Simulation summary

Si: silicon with 1 C and 3 O added, and 1 Si removed, structure f692e9 by PBEsol -> net change in energy since the start -0.65 eV